DFT results

At the r²SCAN+rVV10 level, Cu(100) (Fm-3m) with a NbGa3(112) (I4/mmm) overlayer, coincidence cell 4 shows an interfacial work of separation of 3.02 J m⁻², a shortest interatomic distance across the interface of 2.37 Å and a Φ(NbGa3) − Φ(Cu) of -0.172 eV.